Q: What does LAK ΔSCF on r2SCAN geometries give for the O atom (of those within 4 Å) whose 1s level changes most at an O vacancy (charge 0) in amorphous Ga-Zn-O with Ga:Zn = 1:5 (remark: not checked against measurements; a learned potential made the glass; some sites include a lasting rearrangement of the glass)?
A: The ΔEB(O 1s) relative to the O average in the defect-free film (mean of the 3 sites coordinated to 3 Zn) is -0.65 eV and the ΔEB(O 1s) relative to the O average in the defect-free film (mean of the 9 sites coordinated to 4 Zn) is -0.21 eV.

Q: What does PBEsol ΔSCF on r2SCAN+rVV10 geometries give for an O atom (in C3NiO3; bonded to C; one of 3 alike) of the adsorbed product of the step Ni(CO)4 → Ni(CO)3* + CO* on pristine Al(111) (coverage 0.91 × 10¹⁴ cm⁻²) (remark: not checked against measurements; the product may have lower forms)?
A: The BE(O 1s) + Φ(adsorbate-free surface) − BE(O 1s, O bonded to C in Ni(CO)4 gas) is -3.26 eV.

Q: What does HSE06 ΔSCF on r2SCAN+rVV10 geometries give for a surface O atom (bonded to H and 2 La, and to Hf of the adsorbate; 0.1 Å below the adsorbate-free surface's top heavy atom) beside the adsorbed product of the step O-Hf(C5H5)(NMe2)2* + H2O → O-Hf(C5H5)(NMe2)(OH)* + HNMe2 (earlier: HfCp(NMe2)3 binds at O-H and loses NMe2 as HNMe2) on hydroxylated hexagonal La2O3(0001) (10.0 OH/nm²) (coverage 0.83 × 10¹⁴ cm⁻²) (remark: its lab check passed, but had no case like this; one of several forms of this termination; the surface is metastable, as it has a lower form; the substrate's O line converged slowly; the product may have lower forms; a little less sure, as it converged slowly)?
A: The XPS chemical shift of O 1s from the substrate component is 2.84 eV.

Q: What does HSE06 ΔSCF on r2SCAN+rVV10 geometries give for an O atom (in O3; bonded to O, and to Si of the surface) of reacted O3 (turned into CH3O3 (with CH3 from the slab, on Si)) on a-SiO2 carrying 2.1 trimethylsilyloxy groups and 2.1 OH per square nanometre (coverage 0.69 × 10¹⁴ cm⁻²) (remark: not checked against measurements; one small patch, and a learned potential made the glass; the surface is metastable, as it has a lower form; other products may be lower)?
A: The ΔBE(O 1s) vs. O bonded to O in O3(g) is -4.13 eV.

Q: What does PBEsol ΔSCF on r2SCAN+rVV10 geometries give for an O atom (bonded to Mo) of intact adsorbed MoO2Cl2 on C-type (bixbyite) Y2O3(111) without adsorbates (coverage 0.52 × 10¹⁴ cm⁻²) (remark: not checked against measurements; partly dissociated, with a bond stretched by over 18%; at best metastable, as a reacted form is lower; less sure, as electrons probably drifted into a level that the hole pulls down)?
A: The O 1s core-level shift (CLS) from the line of O bound to Mo in gas-phase MoO2Cl2 is -2.34 eV.

Task: estimate the LAK ΔSCF on r2SCAN geometries result for an O atom (of a hydroxyl; neighbours In at 2.19 Å (which has 6 O), In at 2.22 Å (6 O), In at 2.25 Å (6 O); H at 1.012 Å; 1.01 Å from the defect) at interstitial H (charge +1; as a hydroxyl; nearest metals In at 2.6 Å, In at 2.7 Å, In at 2.8 Å, In at 2.9 Å and In at 3.0 Å) in amorphous In-Zn oxide (In:Zn = 2:1) (remark: a learned potential made the glass; without the cell's charged background, about 0.2 eV higher per unit of positive charge).
Answer: oxygen 1s core-level binding energy minus its mean value in the film without defects 1.35 eV

Task: estimate the r2SCAN ΔSCF result for the (Zn(Cu) + V(O)) complex in cuprite red copper oxide (charge +1, atom: O with 3 Cu at 1.86 to 1.87 Å and 1 Zn at 1.93 Å, 1.9 Å from the defect) (remark: such values missed their lab check).
Answer: O 1s core-level shift (CLS) referenced to the ideal bulk crystal 0.41 eV, O 1s initial-state CLS vs. defect-free bulk 0.52 eV and screening contribution to the O 1s binding-energy shift with respect to the pristine crystal -0.11 eV

Q: What does PBEsol ΔSCF on r2SCAN geometries give for Al on Zr's site next to Ga on Hf's site in HfZrO4 (Pc) (polar orthorhombic phase, Hf and Zr in alternate (001) planes, charge -2, atom: O with 1 Al at 1.87 Å, 1 Ga at 1.91 Å and 1 Zr at 2.20 Å, 1.9 Å from the defect) (remark: such values missed their lab check)?
A: The ΔEB(O 1s) relative to the same site in the perfect lattice is -0.28 eV and the ΔEB(O 1s) relative to the perfect-crystal O site average is -0.50 eV.

Task: estimate the PBEsol ΔSCF on r2SCAN+rVV10 geometries result for an O atom (bonded to N, and to Co of the surface) of intact adsorbed N2O on pristine Co(0001) (coverage 1.19 × 10¹⁴ cm⁻²) (remark: not checked against measurements; at best metastable, as a reacted form is lower).
Answer: BE(O 1s) + Φ(adsorbate-free surface) − BE(O 1s, O bonded to N in N2O gas) -6.36 eV

Task: estimate the r2SCAN ΔSCF on HSE06 geometries result for an O atom (bonded to 3 Si at 1.79 to 1.80 Å; 4.9 Å from the defect's centre; 4.7 Å into the amorphous SiO2 from the interface) at an O vacancy (charge +2; 2.0 Å into the amorphous SiO2 from the interface) in a stack of m-HfO2(001) on a-SiO2 (remark: atoms' shifts narrowly missed their lab check; one small model of the interface; atoms move off their sites; includes this model's interface dipole).
Answer: O 1s core-electron binding energy (CEBE) minus its mean inside the monoclinic HfO2 without the defect 4.62 eV

Q: What does PBEsol ΔSCF on r2SCAN+rVV10 geometries give for an O atom (bonded to Mo; accepting an H bond from O; one of 2 alike) of intact adsorbed MoO2Cl2 on MgO(111) (hydroxylated, bridging OH: 13.1 nm⁻²) (coverage 1.09 × 10¹⁴ cm⁻²) (remark: not checked against measurements; a bond of the surface opens; less sure, as electrons probably drifted into a level that the hole pulls down)?
A: The O 1s core-level shift (CLS) from the line of O bound to Mo in gas-phase MoO2Cl2 is -4.14 eV.

Q: What does HSE06 ΔSCF on r2SCAN+rVV10 geometries give for an O atom (bonded to H and C, and to Zn of the surface; donating an H bond to O) of intact adsorbed EtOH on fluorinated ZnO(10-10) surface of wurtzite, 11.9 F per nm² (coverage 0.75 × 10¹⁴ cm⁻²) (remark: not checked against measurements; the surface is metastable, as it has a lower form)?
A: The O 1s XPS binding-energy shift relative to O bonded to H and C in gaseous ethanol is 0.08 eV.

Task: estimate the r2SCAN ΔSCF result for an O atom (bonded to 3 Al at 1.73 to 1.90 Å; bonded to the added Al; 2.8 Å into the amorphous Al2O3 from the electrode's outer plane) at Al on Mo's site (1.0 Å outside the electrode's outer plane) in a stack of sandwich of non-crystalline Al2O3 between molybdenum (110) slabs enriched in oxygen by 6.2 atoms per nm² (remark: atoms' shifts narrowly missed their lab check; one small model of the interface; the stack has a lower, rebuilt form; the shift's zero is unsure by a few tenths of an eV).
Answer: shift in the oxygen 1s core-electron binding energy from its mean between 3 and 5.5 Å from the metal in defect-free amorphous Al2O3 -0.37 eV

Q: What does LAK ΔSCF on r2SCAN geometries give for the O atom (of those within 4 Å) whose 1s level changes most at an O vacancy (charge +2) in amorphous In-Ga oxide (In:Ga = 2:1) (remark: not checked against measurements; a learned potential made the glass; without the cell's charged background, about 0.2 eV higher per unit of positive charge; some sites aren't minima in HSE06; some sites include a lasting rearrangement of the glass)?
A: The mean O 1s binding-energy shift of the 6 sites coordinated by 3 In and 1 Ga, referenced to the mean for O in the defect-free film is 0.13 eV and the mean O 1s binding-energy shift of the 4 sites coordinated by 1 In and 2 Ga, referenced to the mean for O in the defect-free film is 0.67 eV.

Task: estimate the r2SCAN ΔSCF result for the (N(O) + H(i)) complex in bixbyite scandium sesquioxide (charge 0, atom: O with 4 Sc at 2.06 to 2.19 Å, 2.7 Å from the defect) (remark: such values missed their lab check).
Answer: O 1s core-level shift (CLS) referenced to the ideal bulk crystal -0.09 eV, O 1s initial-state CLS vs. defect-free bulk -0.06 eV and screening contribution to the O 1s binding-energy shift with respect to the pristine crystal -0.03 eV

Q: What does LAK ΔSCF on r2SCAN geometries give for an O atom (bonded to 1 Ti at 1.95 Å and 3 Hf at 2.03 to 2.70 Å; 2.8 Å from the defect's centre; 1.9 Å into the amorphous HfO2 from the electrode's outer plane) at interstitial N (0.3 Å outside the electrode's outer plane) in a stack of a-HfO2 between two Ti3AlC(001) contacts (remark: atoms' shifts narrowly missed their lab check; one small model of the interface; the stack's own moments are left out; the shift's zero is unsure by a few tenths of an eV)?
A: The shift in the oxygen 1s core-electron binding energy from its mean between 3 and 5.5 Å from the metal in defect-free amorphous HfO2 is -0.25 eV.